Computed values

Formula, Space group, Case, Functional, Remark, Result, expt.
rutile niobium dioxide, -, -, r²SCAN, -, ρ 5.87 g/cm³; energy above the convex hull of competing phases 51 meV/atom; cohesive energy of the solid 6.78 eV/atom; density of states at the Fermi level 0.48 per eV per atom, "density 5.9 g/cm³ (rutile type); NbO2 (tetragonal, I41/a): cohesive energy 6.9272 eV per atom (0 K)"
MgGaGeN3, Cc, (100) surface, r²SCAN, may be polar, surface energy 2.19 J/m2, -
HgCd2Te2S, Cmc21, -, "the study of doping limits (r²SCAN+rVV10, against HSE06's band edges)", -, "n-type Fermi-level limit below EC -0.29 eV; p-type pinning energy relative to the VBM -0.14 eV; higher of the two doping limits, each measured into the gap from its band edge -0.14 eV", -
Cr₃NiP₄ (chromium nickel phosphide), "Pm, monoclinic", -, r²SCAN, -, formation enthalpy -0.50 eV/atom, -
(11-20) CuPt-ordered Ga₀.₅Al₀.₅As surface, -, -, r²SCAN, -, adsorption energy of the undissociated H₂ molecule with the r²SCAN meta-GGA -0.06 eV, -
Zr₃₀Nb₆C₃₅Br, "Cm, monoclinic", NSP calculation, r²SCAN, -, ρ 6.77 g/cm³; cohesive energy of the solid 7.55 eV/atom; density of states at the Fermi level 0.186 per eV per atom, -
(103) ordered Hf₀.₅Ti₀.₅Ru surface, "P4/mmm, tetragonal", -, r²SCAN, -, surface energy 2.82 J/m2, -
Nb-Rh compound NbRh, "P2/m, monoclinic", (11-1) facet, r²SCAN, -, work function Φ 4.24 eV, -
antiperovskite Ti₃InC, -, -, r²SCAN, -, atomic volume 15.2 Å³ per atom, -
W-Al compound W₂Al, "P-3m1, trigonal", (0001) facet, r²SCAN, -, work function Φ 4.37 eV, -
Sc₂Ti₂N₃ (scandium titanium nitride), "C2/m, monoclinic", (201) facet, r²SCAN, -, surface energy 2.04 J/m2, -
ordered Sb₂TeSe₀.₅S₁.₅, "Pmc2₁, orthorhombic", -, r²SCAN+rVV10, -, shear modulus μ 16 GPa; Young's modulus E 41 GPa, -
Al₃O₃N, "R-3m, rhombohedral", -, r²SCAN, -, net magnetization 0.00 μ_B/atom, -
La₃ZnO₆ (lanthanum zinc oxide), "Cmc2₁, orthorhombic", -, HSE, -, calculated bandgap 0.72 eV, -
KNa₂GdI₆ (potassium sodium gadolinium iodide), "R3, rhombohedral", -, r²SCAN+rVV10, the magnetic order is undecided, "largest atom-resolved magnetic moment 7.00 μ_B; saturation magnetization 0.20 T; lowest energy among non-FM spin configurations, referenced to FM 0.0 meV per magnetic atom", -
NdNiB₅O₁₀, "P2₁/c, monoclinic", -, r²SCAN, 4f moments left out; the magnetic order is undecided, "largest atom-resolved magnetic moment 1.68 μ_B; saturation magnetization 0.15 T; lowest energy among non-FM spin configurations, referenced to FM 0.0 meV per magnetic atom", -
(100) rock-salt titanium carbide surface, -, -, RPBE, "on (100), O next to Ti, H to C", "E_ads(dissociated H₂O, adjacent fragments, RPBE) -0.08 eV", -
Sc₅AsSe₄, "Immm, orthorhombic", -, r²SCAN, -, atomic volume 20.4 Å³ per atom, -
SnIrS (tin iridium sulfide), "P2₁/c, monoclinic", -, HSE, -, calculated bandgap 1.04 eV, -
(011) V₅GeSi₂ surface, "Fmmm, orthorhombic", -, r²SCAN, -, work function Φ 3.70 eV, -
ordered Mg₀.₇₅Cd₀.₂₅O, "Pmn2₁, orthorhombic", -, r²SCAN, -, net magnetization 0.00 μ_B/atom, -
Ag₂CrF₈ (silver chromium fluoride), "P-1, triclinic", -, r²SCAN, -, ρ 4.99 g/cm³; energy above the convex hull of competing phases 55 meV/atom; cohesive energy of the solid 3.40 eV/atom, -
UO3, Pm-3m, -, r²SCAN, -, bulk elastic modulus 162 GPa, -
Ba24Sc23O56(AsO4), Pm, -, r²SCAN, -, atomic volume 15.7 Å³ per atom, -
Zr-Cu-In compound Zr₂Cu₂In, "P4₂/mnm, tetragonal", (101) facet, r²SCAN, -, surface energy 1.71 J/m2, -
Sc4BiS2, Pnma, -, r²SCAN, -, atomic volume 20.8 Å³ per atom, -
Cs2MoS4, Pnma, -, r²SCAN, -, formation enthalpy -1.19 eV/atom, -
Ti₇O₁₃ (titanium oxide), "P-1, triclinic", -, r²SCAN+U, -, ρ 4.23 g/cm³; energy above the convex hull of competing phases 3 meV/atom, -
Tb-Pd-Ag compound Tb₂PdAg, "Fm-3m, cubic", -, r²SCAN, 4f moments left out, net magnetization 0.00 μ_B/atom, -
WGa₃₁Sb₈As₂₄, "Cm, monoclinic", -, r²SCAN+rVV10, -, formation enthalpy -0.29 eV/atom, -
Mg₈ZnN₆ (magnesium zinc nitride), "C222, orthorhombic", -, HSE, -, calculated smallest valence-to-conduction band separation at the same k-point 2.12 eV; ρ 3.06 g/cm³; energy above the convex hull of competing phases 249 meV/atom, -
Al₂SeO₆, "Pnnm, orthorhombic", -, HSE, -, calculated smallest valence-to-conduction band separation at the same k-point 4.82 eV, -